DFT results

[HSE] monoclinic HfO2 [P21/c], S on O's site, charge -1, spin 1/2, on the O site with 3 Hf at a mean 2.08 Å, about C1 symmetry, nucleus: Hf with 7 O at 2.05 to 2.24 Å, 3.31 Å from the atom with the most spin (remark: hardly checked against measurements for such a metal; the orbital term is left out, and may be large; the isotropic part lacks core polarization): Hf-177 isotropic HFCC = 9.14 MHz, ¹⁷⁷Hf dipolar HFC A_dip (A∥ = A_iso + 2A_dip) = -0.59 MHz